With DFT (r2SCAN), we obtain for Au(001)/GaAs(001) interface with Si on the Ga site (0.78 x 10^14 cm^-2) (remark: an idealized interface; this method failed its lab check on Si and Ge) a change in n-type Schottky barrier height (doped − undoped) of -0.06 eV. Calculations on WSi2(110)/Si(111) interface with Ni substituted for W (1.95 x 10^14 cm^-2) with hybrid DFT (HSE06) (remark: another sort of site lies lower; a lone dopant may differ; an idealized interface; the same calculation in r2SCAN failed its lab check) yield a change in n-type Schottky barrier height (doped − undoped) of 0.00 eV. With DFT (r2SCAN), we obtain for B replacing Si at the interface between C49-TiSi2(010) and Si(001) (1.69 x 10^14 cm^-2) (remark: another sort of site lies lower; an idealized interface; this method failed its lab check) a change in n-type Schottky barrier height (doped − undoped) of 0.32 eV. Calculations on interfacial aluminum impurity on silicon lattice sites, Y3Si5(0001) on Si(111) (1.3 x 10^14 cm^-2) with DFT (r2SCAN) (remark: an idealized interface; this method failed its lab check) yield a change in n-type Schottky barrier height (doped − undoped) of 0.24 eV. Calculations on zinc replacing gallium at the TiN(111)-on-GaN(10-10) interface (0.76 x 10^14 cm^-2) with DFT (r2SCAN) (remark: an idealized interface; this method failed its lab check on Si and Ge) yield a change in n-type Schottky barrier height (doped − undoped) of 0.16 eV. With DFT (r2SCAN), we obtain for C in place of Ge at the interface of NiGe(010) on Ge(001) (0.78×10¹⁴ per cm²) (remark: the Fermi level reaches a band edge; an idealized interface; this method failed its lab check) a change in n-type Schottky barrier height (doped − undoped) of 0.00 eV. With DFT (r2SCAN), we obtain for oxygen at an interfacial interstitial position in the NiGe(101)/Ge(111) contact (1.79 x 10^14 cm^-2) (remark: another sort of site lies lower; the Fermi level reaches a band edge; an idealized interface; this method failed its lab check) a change in n-type Schottky barrier height (doped − undoped) of 0.07 eV. With hybrid DFT (HSE06), we obtain for NiGe(001)/Ge(001) interface with Se substituted for Ge (1.03 x 10^14 cm^-2) (remark: a nearly equal site gives another shift; the Fermi level reaches a band edge; a coarse k-mesh; an idealized interface; the same calculation in r2SCAN failed its lab check) a change in n-type Schottky barrier height (doped − undoped) of -0.23 eV. With DFT (r2SCAN), we obtain for O_i at the TiN(111)/Si(111) interface (1.95 x 10^14 cm^-2) (remark: another sort of site lies lower; a lone dopant may differ; an idealized interface; this method failed its lab check) a change in n-type Schottky barrier height (doped − undoped) of 0.20 eV. With DFT (r2SCAN), we obtain for PtSi(001)/Si(001) interface with S substituted for Si (0.84 x 10^14 cm^-2) (remark: another sort of site lies lower; the Fermi level reaches a band edge; an idealized interface; this method failed its lab check) a change in n-type Schottky barrier height (doped − undoped) of -0.31 eV. With DFT (r2SCAN), we obtain for Se in place of Ge or Si at the interface of Ti5Si3(0001) on Si0.5Ge0.5(111) (0.63×10¹⁴ per cm²) (remark: another sort of site lies lower; an idealized interface; this method failed its lab check) a change in n-type Schottky barrier height (doped − undoped) of -0.01 eV. With hybrid DFT (HSE06), we obtain for interfacial phosphorus impurity on silicon lattice sites, PdSi(001) on Si(111) (1.3 x 10^14 cm^-2) (remark: a nearly equal site gives another shift; an idealized interface; the same calculation in r2SCAN failed its lab check) a change in n-type Schottky barrier height (doped − undoped) of 0.05 eV.